At the r2SCAN+rVV10 level, the reaction BH3(g) → BH2* + H* (dissociative adsorption; BH2 goes to the Ge atom and H to the Ga atom) at the two atoms of one dimer (bare Ge and bare Ga) on clean germanium (001) surface with a 2×1 reconstruction (2.56 nm² cell) shows a product-state bond length of the newly formed B–Ge bond of 1.96 Å and a product-state bond length of the newly formed H–Ga bond of 1.56 Å.

According to LAK ΔSCF on r2SCAN geometries, a Ga atom (with a share of the trapped electrons; neighbours O at 1.90, 1.92 and 1.99 Å; nearest metal Ga at 2.48 Å; 3.2 Å from the defect) at interstitial H (charge -1; as a hydroxyl; nearest metals Ga at 2.6 Å, Zn at 2.7 Å, Ga at 3.1 Å, Ga at 3.2 Å and Ga at 3.3 Å) in amorphous Ga-Zn-O with Ga:Zn = 5:1 (remark: not checked against measurements; a learned potential made the glass; metals trap two of the electrons, and in HSE06 such forms are almost never as stable as charge +1; includes a lasting rearrangement of the glass; without the cell's charged background, about 0.2 eV higher per unit of positive charge) has a Ga 2p chemical shift in binding energy, referenced to the average of all Ga sites in the defect-free film of -0.28 eV.

At the r2SCAN meta-GGA level, an O atom (bonded to 1 In and 2 Ga; 1.70 Å from the defect) at interstitial H (charge -1; as a hydroxyl; nearest metals Ga at 2.4 Å, In at 2.4 Å, Ga at 2.4 Å, In at 2.7 Å and Ga at 2.7 Å) in amorphous In-Ga-O with In:Ga = 2:1 (remark: such values missed their lab check; a learned potential made the glass; the structure isn't a minimum in HSE06; metals trap two of the electrons, and in HSE06 such forms are almost never as stable as charge +1) shows a ¹⁷O quadrupole coupling C_Q (eQV_zz/h) of -3.82 MHz and an EFG asymmetry parameter η of 0.79.

At the ωB97M-V/SMD//B3LYP-D4 level, the aqueous cleavage of the Ge-H bond of Ge(SiH3)2(OH)-H (a cluster model of SiGe) by OH⁻ (3 further explicit waters, etchant at 1 mol/L, associative path) (remark: this method missed its lab check) shows an electronic energy of the reactant complex relative to the isolated reactants of -49.1 kJ/mol, a TS1 electronic energy relative to infinitely separated reactants (Ge-O bond forming, H transferring) of -23.7 kJ/mol, a relative electronic energy of the first intermediate (adduct, separated reactants = 0) of -40.7 kJ/mol, a ΔE_elec of INT2 (bond broken, new group on the center) vs. separated reactants of 28.8 kJ/mol, an electronic energy of TS3 (H transfer) relative to the separated reactants of 36.9 kJ/mol and an electronic energy of the post-reaction complex with respect to the separated reactants of -37.5 kJ/mol.

At the HSE06 hybrid DFT level, nitrogen vacancy (V_N) in the vicinity of the Al₂O₃/GaN(0001) interface (6.1 Å into the GaN from interface 2, the N face, (000-1), of GaN against Al2O3, at a site bonded to 4 Ga) (remark: one site in one model; this method missed its lab check) shows a vertical charge transition level above the GaN VBM (charge +1 → 0) of 3.72 eV, a lattice relaxation energy following the vertical +1 → 0 transition of 0.68 eV, a vertical charge transition level above the GaN VBM (charge 0 → +1) of 2.20 eV, a lattice relaxation energy following the vertical 0 → +1 transition of 0.84 eV and a mass-weighted displacement ΔQ between charge states +1 and 0 of 3.2 amu^½ Å.

According to scalar-relativistic r2SCAN, a free pair of neutral lithium and beryllium atoms (lowest electronic state found, spin-unrestricted) has a net number of unpaired spins at a separation of 0.25 Å of 3, a net number of unpaired spins at a separation of 0.3 Å of 3, a net number of unpaired spins at a separation of 0.35 Å of 3, a net number of unpaired spins at a separation of 0.4 Å of 3, a net number of unpaired spins at a separation of 0.45 Å of 3 and a net number of unpaired spins at a separation of 0.5 Å of 3.

According to r2SCAN meta-GGA, an O atom (bonded to 2 Ga and 1 Zn; 3.04 Å from the defect) at an O vacancy (charge +2; the missing O was bonded to 1 Ga and 3 Zn; nearest metals Zn at 2.1 Å, Ga at 2.3 Å, Zn at 2.5 Å, Zn at 2.6 Å and Zn at 3.1 Å) in a-In–Ga–Zn–O with cation ratio In:Ga:Zn = 1:3:6 (remark: not checked against measurements; a learned potential made the glass; includes a lasting rearrangement of the glass; without the cell's charged background, about 0.2 eV higher per unit of positive charge; with the core hole its sign may differ) has a ΔE_B(O 1s, initial state) with respect to the pristine-film O average of 0.23 eV and a ΔE_B(O 1s, initial state) with respect to the same site in the defect-free cell of 0.13 eV.

At the rev-vdW-DF2//r2SCAN+rVV10 level, WF6 adsorbed on bare In0.5Ga0.5As(110) (coverage 0.69 per nm², intact) (remark: the same calculation in r2SCAN+rVV10 missed its lab check; the alloy is an ordered stand-in) shows an E_ads (negative for stable adsorption) of -0.44 eV.

At the ωB97M(2) with measured sublimation enthalpies and rev-vdW-DF2's formation energy of the solid level, the reaction NiCp(NO)(g) + 2 SiH4(g) → NiSi2(s) + CpH(g) + H2(g) + NH3(g) + H2O(g) (remark: the same calculation in ωB97M-V missed its lab check) shows an enthalpy of reaction at 298 K of -4.09 eV.

At the ωB97X-D3(BJ) level, ligand exchange between RuCl₄ and SiH₃N(CH₃)₂ to give Ru(N(CH₃)₂)Cl₃ and SiH₃Cl in the gas phase (remark: a ground state's spin is unsure) shows a r(Ru–Cl) of the reacting bond in the first reactant of 2.16 Å, a Mayer bond order (MBO) of the reactive Ru–Cl bond in the first reactant of 1.10 and a Hirshfeld charge q_Ru in reactant 1 of 0.51 e.

According to r2SCAN meta-GGA, an H atom (neighbours In at 1.89 Å (which has 5 O), In at 2.24 Å (4 O); nearest O at 2.71 and 2.80 Å) at an O vacancy holding two H (charge +2; as one H on metal and a hydroxyl; the missing O was bonded to 2 In, 1 Ga and 1 Zn; nearest metals In at 2.1 Å, Zn at 2.2 Å, In at 2.2 Å, Ga at 2.4 Å and Ga at 3.7 Å) in a-In–Ga–Zn–O with cation ratio In:Ga:Zn = 10:1:1 (remark: such values missed their lab check, which had only other elements; a learned potential made the glass) has a ²H NMR quadrupolar coupling parameter C_Q of 0.032 MHz and an EFG asymmetry parameter η of 0.49.

According to rev-vdW-DF2//r2SCAN+rVV10, thiophene adsorbed on bare monoclinic HfO2(-111) (coverage 0.76 per nm², intact) (remark: not checked against measurements) has an E_ads (negative for stable adsorption) of -0.87 eV.

At the ωB97M-V//PBE0-D3(BJ) level, the gas-phase reaction ZrCl4(py) → ZrCl4 + pyridine (py: pyridine) (remark: not checked against measurements) shows a bond dissociation enthalpy (BDE) at 298 K of 95.2 kJ/mol, a reaction Gibbs free energy at 298 K and 1 bar of 50 kJ/mol, a reaction Gibbs free energy at 500 K and 1 bar of 17 kJ/mol and a reaction Gibbs free energy at 700 K and 1 bar of -15 kJ/mol.

At the r2SCAN+rVV10 level, the etch reaction GaF3(s) + 2 Hhfac(g) → GaF(hfac)2(g) + 2 HF(g) of bulk GaF₃ crystal (R-3c) shows a total reaction energy per atom removed of 1.85 eV.

According to r2SCAN on r2SCAN+rVV10 geometries, a C atom (bonded to 2 H, C and Al; one of 3 alike) of intact adsorbed AlEt3 on (111) surface of TiN with a full oxygen overlayer where the next nitrogen layer would lie and hydrogen on every third oxygen atom (coverage 1.08 per nm²) (remark: an idealized termination) has a Bader effective charge of carbon in the ground state of -0.65 e.

At the DD-PBE0 on r2SCAN+rVV10 geometries level, rutile TiO2 with 2 Al for Ti and 1 O vacancy in 16 formula units (lowest arrangement found, (001) film at +1% biaxial strain, space group Cm) (remark: not checked against measurements; the rutile cell can't hold a distortion that may lower it) shows a calculated band-gap energy of 3.32 eV.